Computed values

r2SCAN on r2SCAN+rVV10 geometries predicts that Ge on the Zr sublattice at the 180° domain boundary on (010) in polar orthorhombic ZrO2 (Pca2_1, No. 29) (with the tetragonal pattern kept and the polar layers in register, charge 0, defect at (0, 0, 0) of the non-polar parent's cell, one defect per 54 Å² of wall, wall moving with oxygen staying in its cation tetrahedron) (remark: not checked against measurements) has an intrinsic domain-wall motion barrier (no defect) for the same wall area of 0.056 eV.
PBEsol at r2SCAN's lattice gives N on O's site next to N on O's site in InGaZnO4 (P2/m) (Ga and Zn ordered in rows, charge +1, Ci but nearly C2h symmetry, local vibrational mode: the 2nd highest of 3 found about its light atoms) (remark: its lab check passed, but had no case like this; the defect has a further local mode, which wasn't calculated) a harmonic vibrational wavenumber of 750 1/cm.
CCSD(T)//ωB97X-D3(BJ) gives the WCl3 + Br⁺ + 2e⁻ channel in the electron ionization of gas-phase WCl3Br (remark: not checked against measurements) a thermodynamic energy threshold E_thr at 0 K of 14.80 eV.
r²SCAN gives an In atom (bonded to 5 O; 2.61 Å from the defect) at an O vacancy holding two H (charge +2; as one H on metal and a hydroxyl; the missing O was bonded to 1 In, 1 Ga and 2 Zn; nearest metals Zn at 1.7 Å, Ga at 2.0 Å, Zn at 2.1 Å, In at 3.0 Å and Ga at 3.4 Å) in a-In–Ga–Zn–O with cation ratio In:Ga:Zn = 3:1:2 (remark: such values missed their lab check, which had only other elements; a learned potential made the glass; includes a lasting rearrangement of the glass) a ¹¹⁵In NQCC (C_Q) of -243 MHz and a η (EFG) of 0.13.
harmonic transition-state theory on r2SCAN+rVV10//rev-vdW-DF2 gives the reaction CH3C(O)CC(CH)O* + O* → CH2C(O)CC(CH)O* + OH* on Ir(211) (remark: the same calculation in rev-vdW-DF2 missed its lab check on barriers) a log10(kf/s⁻¹) at 200 °C, per site at unit coverages of -0.5, a log10(kf/s⁻¹) at 300 °C, per site at unit coverages of 1.8, a log10(kf/s⁻¹) at 400 °C, per site at unit coverages of 3.4 and a log10 of the reverse rate constant in s⁻¹ at 300 °C, per site at unit coverages of 0.8.
PBEsol on r2SCAN+rVV10 geometries predicts that C2/m β-Ga2O3 as a free-standing (010) film of 10 cation layers (indexed on a 12.2 × 3.0 × 5.8 Å cell, with 7 H2O taken up on each face per 69 Å² cell) (remark: the same calculation in r2SCAN+rVV10 missed its lab check) has a surface energy per unit area (mean of both faces, relative to the crystal and free H2O at 0 K) of -0.57 J/m^2 and an E_ads per H2O on the clean slab (negative if exothermic) of -1.190 eV.
PBEsol ΔSCF on r2SCAN+rVV10 geometries predicts that the fluorinated bixbyite Y2O3(111) surface (9.3 F/nm²) (remark: its lab check passed, but had no case like this; one of several forms of this termination) has an oxygen 1s ionisation energy (interior line, approx. 4 Å below the surface, relative to vacuum, calibrated against a single measured line) of 534.14 eV.
PBE0-D3(BJ)//ωB97X-D3(BJ) predicts that the gas-phase ion-pair formation e⁻ + BrNO → NBr⁺ + O⁻ + e⁻ (remark: not checked against measurements) has a thermodynamic energy threshold E_thr at 0 K of 14.63 eV.
optB88-vdW//rev-vdW-DF2 gives the reaction CHNH2* → CHNH* + H* on Si/Ti-terminated C54-TiSi2(131) (axes a < b < c) (remark: the same calculation in rev-vdW-DF2 missed its lab check) a reaction barrier measured from the adsorbed reactant of 1.06 eV.
r2SCAN on r2SCAN+rVV10 geometries gives a surface Si atom (bonded to 4 Ni and Si, and to C of the adsorbate; 0.1 Å above the adsorbate-free surface's top heavy atom) beside intact adsorbed CF2 on clean NiSi(010) surface (indexed in Pnma with b as the shortest axis) (coverage 0.89 per nm²) (remark: the thin slab distorts; the surface is metastable, as it has a lower form; at best metastable, as a reacted form is lower; a bond of the surface opens) a Si Bader charge (ground state) of 0.87 e and an atoms-in-molecules (AIM) charge on Si with the core vacancy present and its charge counted of -0.07 e.
ωB97M-V//PBE0-D3(BJ) gives the gas-phase reaction EtCpH → cyclo[C(CH2)CH2CHCHCH] + CH3 (EtCpH: 1-ethylcyclopentadiene) an enthalpy change for the reaction at 298 K of 293.3 kJ mol⁻¹.
r2SCAN-D4//ωB97X-D3(BJ) predicts that the gas-phase dissociative ionization e⁻ + CFClI2 → CClI2⁺ + F + 2 e⁻ has a thermodynamic energy threshold E_thr at 0 K of 11.79 eV.
HSE06 gives wurtzite-type ZnO substituted with sodium on 4.17% of the cation sites and compensating oxygen vacancies on 2.08% of the oxygen sites (stress-free, one quasi-random Zn46Na2O47 cell, single domain) (remark: not checked against measurements) a piezoelectric tensor component e33 of 1.15 C/m2, a piezoelectric tensor component e31 of -0.54 C/m2, a piezoelectric tensor component e15 of -0.41 C/m2 and an effective piezoelectric stress coefficient e31,f of a clamped film of -1.11 C/m2.
r2SCAN ΔSCF gives Al on In's site next to C on O's site in bixbyite In2O3 (Ia-3) (charge +2, on the In site with 6 O at 2.13 to 2.23 Å, atom: Al with 3 O at 1.77 to 1.78 Å, 1 C at 1.91 Å and 2 In at 2.85 to 2.87 Å, part of the defect) (remark: such values missed their lab check, which had only other elements) a ΔEB(Al 2p) relative to Al_In (q = 0) of -0.03 eV, an initial-state contribution to the Al 2p core-level shift relative to substitutional Al on the In site in charge state 0 of 0.18 eV and a final-state contribution to the Al 2p core-level shift relative to Al on the In site in charge state 0 of -0.21 eV.
r²SCAN gives an In atom (bonded to 5 O; 3.68 Å from the defect) at interstitial H (charge +1; as a hydroxyl; nearest metals Ga at 2.4 Å, In at 2.6 Å, In at 2.9 Å, In at 2.9 Å and In at 3.1 Å) in a-In–Ga–Zn–O with cation ratio In:Ga:Zn = 3:2:1 (remark: not checked against measurements; a learned potential made the glass; includes a lasting rearrangement of the glass; without the cell's charged background, about 0.2 eV higher per unit of positive charge; with the core hole its sign may differ) a ΔEB(In 1s, initial state) with respect to the pristine-film In average of 0.34 eV and an In 1s binding energy shift in the initial-state approximation, relative to the same atom without the defect of -0.02 eV.
rev-vdW-DF2 predicts that surface decomposition of AlBr2Cl* to AlBrCl* + Br* on the Al termination of Al3Ti(110) (remark: this method missed its lab check) has a reaction barrier measured from the adsorbed reactant of 0.12 eV and an ETS relative to the gas-phase reactant of -2.04 eV.
r2SCAN+rVV10 predicts that the band of the Al-N stretch of NH2 bonded to Al (mixed with the motion of the slab's own bonds; one mode per cell) at the reacting site after the step N-H* + Hf(NMe2)4 → N-Hf(NMe2)3* + HNMe2 on (10-10) surface of AlN with one NH2 group bonded to each outermost aluminum and one hydrogen atom to each outermost nitrogen (0.9 nm² cell) (remark: noisy force constants; the product may have lower forms) has a Cartesian force constant of the bonded pair projected onto the bond axis of 15.5 eV/Å² and a band composition (share of the assigned motion) of 72 %.
r2SCAN + transition-state theory with r2SCAN vibrations gives the Lu atom adsorbed on Lu-terminated C15-Al2Lu(100) (ideal cut, lowest-energy termination) (remark: this method missed its lab check on pure metals' adatoms; its lowest form is Lu on Al's site plus Al adatom; uses lower magnetic states in which it wasn't relaxed; this ideal face wouldn't be stable in equilibrium) a log10 D_fast (defect diffusivity in cm²/s along the faster of two orthogonal surface axes, 300 °C) of -11.8, a log₁₀(δD_s in cm³/s) at 100 °C (faster of two orthogonal surface directions, stoichiometric crystal) of -30.9, a log₁₀(δD_s in cm³/s) at 300 °C (faster of two orthogonal surface directions, stoichiometric crystal) of -23.6 and a log₁₀(δD_s in cm³/s) at 400 °C (faster of two orthogonal surface directions, stoichiometric crystal) of -21.5.
PBEsol predicts that polar o-Hf0.5Zr0.5O2 with 12.5% of the cations replaced by Tb and 3.12% of the O sites left vacant as compensation (stress-free, one quasi-random Hf14Zr14Tb4O62 cell) (remark: not checked against measurements) has a polycrystalline bulk modulus in the Hill approximation of 201 GPa and a shear modulus (Voigt–Reuss–Hill average) of 85 GPa.
ωB97X-D3(BJ) predicts that gaseous MgEt(NH2) (name: amido(ethyl)magnesium) has a zero point energy (ZPE) of 2.396 eV.
ωB97M-V/SMD//B3LYP-D4 predicts that the scission by aqueous OH⁻ of the Hf–N bond in a Hf(OH)3-NHHf(OH)3 cluster modeling the oxidized surface of hafnium nitride (3 further explicit waters, etchant at 1 mol/L, hydrolysis) (remark: this method missed its lab check; the metal has fewer neighbors than in many solids, so may react far more easily than its film; the metal may hold too few waters; ωB97M-V's barriers on metals are below measured ones; forms with a further bridge, which can be much lower, were left out) has a gas-phase electronic component of the free-energy barrier at 25 °C of 44.4 kJ mol⁻¹, a solvation part of ΔG_act (continuum model, T = 25 °C) of 13.7 kJ mol⁻¹, a zero-point energy contribution to the Gibbs free energy of activation at 25 °C of -7.6 kJ mol⁻¹, a finite-temperature enthalpy correction to the Gibbs free energy barrier (without ZPVE) at 25 °C of 1.2 kJ mol⁻¹ and an entropic component of the activation free energy (−TΔS, 25 °C) of -4.1 kJ mol⁻¹.
CCSD(T)//PBE0-D3(BJ) predicts that the gas-phase reaction CH3C(CH2)NCH2 → CH2CNCH2 + CH3 (remark: not checked against measurements) has an enthalpy change for the reaction at 298 K of 371.9 kJ mol⁻¹.
ωB97X-D3(BJ) gives gaseous IrF(CO)3⁺ (doublet, cation of: tricarbonylfluoroiridium) a Hirshfeld spin density on each carbonyl ligand of 0.01.
transition-state theory on r2SCAN+rVV10 gives the reaction [C4H9S]* + Mo(PhEt)2 → [C4H9S]Mo(PhEt)* + PhEt (Mo(PhEt)2 = bis(ethylbenzene)molybdenum) at a full inhibitor layer of butanethiol (bound by BuSH → C4H9S* + ½ H2; 5.9 per nm²) on bare Mo(110) surface (1.54 nm² cell, gas at 10 Pa) (remark: not checked against measurements; a structure isn't fully relaxed; from a constrained structure, not a true saddle; its electronic state is in doubt; the final products' energy is unknown; with estimated vibrations) a log10(r_net / s⁻¹) per site at 150 °C, competing reactions neglected of -91.6, a log10(r_net / s⁻¹) per site at 250 °C, competing reactions neglected of -74.5 and a log10(r_net / s⁻¹) per site at 350 °C, competing reactions neglected of -62.9.